Simulation summary

We ran ωB97M-V//ωB97X-D3(BJ) on the removal of one fluorine atom from an isolated CrF₅ molecule to leave CrF₄ (remark: not checked against measurements) and found that its bond strength (BDE, 0 K) is 0.98 eV.
We ran B2GP-PLYP-D3(BJ)//ωB97X-D3(BJ) on the removal of one chlorine atom from an isolated SiCl₃ molecule to leave SiCl₂ (remark: not checked against measurements) and found that its bond strength (BDE, 0 K) is 2.84 eV.
When the loss of OH from CO(OH)₂ to give HOCO in the gas phase (parent molecule: carbonic acid) is calculated with B2GP-PLYP-D3(BJ)//ωB97X-D3(BJ) (remark: not checked against measurements), the bond strength (BDE, 0 K) is 4.70 eV.
We ran PBE0-D3(BJ)//ωB97X-D3(BJ) on the removal of one chlorine atom from an isolated TiCl₂(NH₂)₂ molecule to leave TiCl(NH₂)₂ (remark: not checked against measurements) and found that its bond strength (BDE, 0 K) is 4.19 eV.
We ran ωB97M-V//ωB97X-D3(BJ) on the gas-phase dissociation ZnBr → Zn + Br (remark: not checked against measurements) and found that its bond strength (BDE, 0 K) is 1.55 eV.
We ran B2GP-PLYP-D3(BJ)//ωB97X-D3(BJ) on the removal of one chlorine atom from an isolated HfHCl molecule to leave HfH (remark: not checked against measurements) and found that its bond strength (BDE, 0 K) is 5.21 eV.
When the loss of NH₂ from Ta(NH₂)₂ to give Ta(NH₂) in the gas phase is calculated with r²SCAN-D4//ωB97X-D3(BJ) (remark: not checked against measurements), the bond strength (BDE, 0 K) is 4.29 eV.
When the gas-phase dissociation BEtCl → BEt + Cl is calculated with PBE0-D3(BJ)//ωB97X-D3(BJ) (remark: not checked against measurements), the bond strength (BDE, 0 K) is 4.42 eV.
When the gas-phase dissociation TeMe(NCO) → TeMe + NCO is calculated with ωB97M-V//ωB97X-D3(BJ) (remark: not checked against measurements), the bond strength (BDE, 0 K) is 2.51 eV.
When the gas-phase dissociation HOCH2CH2OH → CH2CH2OH + OH (parent molecule: ethylene glycol) is calculated with PBE0-D3(BJ)//ωB97X-D3(BJ) (remark: not checked against measurements), the bond strength (BDE, 0 K) is 3.92 eV.
We ran PBE0-D3(BJ)//ωB97X-D3(BJ) on the gas-phase dissociation CF3C≡CH → CF3 + C2H (parent molecule: 3,3,3-trifluoropropyne) (remark: not checked against measurements) and found that its bond strength (BDE, 0 K) is 5.30 eV.
We ran CCSD(T)//ωB97X-D3(BJ) on the gas-phase dissociation CaI → Ca + I (remark: not checked against measurements) and found that its bond strength (BDE, 0 K) is 2.67 eV.
We ran ωB97M-V//ωB97X-D3(BJ) on the gas-phase dissociation GaMe2(hfac) → GaMe2 + hfac (hfac: hexafluoroacetylacetonato) (remark: not checked against measurements) and found that its bond strength (BDE, 0 K) is 4.88 eV.
When Rh(C₂H₄) → Rh + C₂H₄ (gas phase) is calculated with ωB97M-V//ωB97X-D3(BJ) (remark: not checked against measurements; a ground state's spin is unsure; an atom's spin-orbit lowering may be too small), the bond strength (BDE, 0 K) is 1.83 eV.
When the gas-phase dissociation Ta(NtBu)(NH2) → Ta(NH2) + NtBu is calculated with ωB97M-V//ωB97X-D3(BJ) (remark: not checked against measurements), the bond strength (BDE, 0 K) is 5.73 eV.
We ran ωB97M-V//ωB97X-D3(BJ) on the gas-phase dissociation RuMeF2 → RuMeF + F (remark: not checked against measurements) and found that its bond strength (BDE, 0 K) is 4.68 eV.
We ran B2GP-PLYP-D3(BJ)//ωB97X-D3(BJ) on the gas-phase dissociation SiH3Ph → SiH3 + Ph (remark: not checked against measurements) and found that its bond strength (BDE, 0 K) is 4.17 eV.
When the loss of PF₃ from RhCl(PF₃) to give RhCl in the gas phase is calculated with r²SCAN-D4//ωB97X-D3(BJ) (remark: not checked against measurements; a ground state's spin is unsure), the bond strength (BDE, 0 K) is 2.15 eV.
When the gas-phase dissociation TaOF3 → TaOF2 + F is calculated with r²SCAN-D4//ωB97X-D3(BJ) (remark: not checked against measurements), the bond strength (BDE, 0 K) is 6.59 eV.
We ran ωB97M-V//ωB97X-D3(BJ) on the removal of one chlorine atom from an isolated CCl₂ molecule to leave CCl (remark: not checked against measurements) and found that its bond strength (BDE, 0 K) is 3.36 eV.
We ran CCSD(T)//ωB97X-D3(BJ) on the gas-phase dissociation SiF(OMe) → Si(OMe) + F (remark: not checked against measurements) and found that its bond strength (BDE, 0 K) is 6.52 eV.
When the gas-phase dissociation InMe(Me-amd) → InMe + Me-amd (Me-amd: N,N'-dimethylacetamidinato) is calculated with B2GP-PLYP-D3(BJ)//ωB97X-D3(BJ) (remark: not checked against measurements), the bond strength (BDE, 0 K) is 2.05 eV.
When the removal of one chlorine atom from an isolated NiCl₂(OH₂) molecule to leave NiCl(OH₂) is calculated with r²SCAN-D4//ωB97X-D3(BJ) (remark: not checked against measurements), the bond strength (BDE, 0 K) is 3.67 eV.
We ran B2GP-PLYP-D3(BJ)//ωB97X-D3(BJ) on the loss of C₂H₄ from Ni(C₂H₄)(CO)₃ to give Ni(CO)₃ in the gas phase (remark: not checked against measurements) and found that its bond strength (BDE, 0 K) is 1.11 eV.
We ran PBE0-D3(BJ)//ωB97X-D3(BJ) on the gas-phase dissociation ZnMe(NC4H8) → Zn(NC4H8) + CH3 (ligand: pyrrolidino) (remark: not checked against measurements) and found that its bond strength (BDE, 0 K) is 3.12 eV.
We ran B2GP-PLYP-D3(BJ)//ωB97X-D3(BJ) on the gas-phase dissociation MgCl(NCO) → Mg(NCO) + Cl (remark: not checked against measurements) and found that its bond strength (BDE, 0 K) is 4.68 eV.
When CF₂Br–CF₂Br bond cleavage in gas-phase CF₂BrCF₂Br (parent molecule: 1,2-dibromotetrafluoroethane) is calculated with B2GP-PLYP-D3(BJ)//ωB97X-D3(BJ) (remark: not checked against measurements), the bond strength (BDE, 0 K) is 3.63 eV.
When Mg(NH₂) → Mg + NH₂ (gas phase) is calculated with B2GP-PLYP-D3(BJ)//ωB97X-D3(BJ) (remark: not checked against measurements), the bond strength (BDE, 0 K) is 1.94 eV.
When the gas-phase dissociation SiMe3(iBu) → SiMe2(iBu) + CH3 is calculated with ωB97M-V//ωB97X-D3(BJ) (remark: not checked against measurements), the bond strength (BDE, 0 K) is 4.00 eV.
When the loss of OH from Al(OH)₃ to give Al(OH)₂ in the gas phase is calculated with ωB97M-V//ωB97X-D3(BJ) (remark: not checked against measurements), the bond strength (BDE, 0 K) is 5.56 eV.
When the gas-phase dissociation SiMe2(SH) → SiMe(SH) + CH3 is calculated with PBE0-D3(BJ)//ωB97X-D3(BJ) (remark: not checked against measurements), the bond strength (BDE, 0 K) is 2.34 eV.
When the removal of one fluorine atom from an isolated SbO₂F molecule to leave SbO₂ is calculated with B2GP-PLYP-D3(BJ)//ωB97X-D3(BJ) (remark: not checked against measurements), the bond strength (BDE, 0 K) is 3.75 eV.